Calculations on RaSc2F8 [C2/m] with DFT-r2SCAN yield a mean Bader charge on radium atoms of 1.79 e, a mean Bader charge on scandium atoms of 2.28 e and a mean Bader charge on fluorine atoms of -0.79 e.